DFT (PBEsol) run on rubidium molybdenum telluride RbMo₃Te₃ (P6₃/m, #176), (0001) surface plane, 6.9 Å thick film finished: mean nearest-neighbor separation = 2.785 Å, film thickness measured between the outermost atomic centers = 4.780 Å, closest atom–atom distance = 2.446 Å
r2SCAN meta-GGA run on brizziite (NaSbO₃), (112̄0) surface plane, 10.7 Å thick film finished: mean nearest-neighbor separation = 2.029 Å, film thickness measured between the outermost atomic centers = 10.32 Å, closest atom–atom distance = 1.853 Å